formula & space group & case & method & remark & lattice thermal conductivity at 200 K [W/(m K)] & lattice thermal conductivity at 400 K [W/(m K)] & lattice thermal conductivity at 600 K [W/(m K)] \\
\hline
3C-SiC & F$\bar{4}$3m, No. 216 & substitutional Au on the Si site (Au$_{\mathrm{Si}}$), charge q = 0, 2S = 3, n$_{def}$ = 1×10²⁰ cm⁻³ & PBEsol (partly with r2SCAN force constants) + T-matrix and Boltzmann transport & the same calculation in r2SCAN missed its lab check; leaves out scattering by the defect's spin or reorientation; from a small supercell, whose images affect the defect strongly & 191 & 137 & 104 \\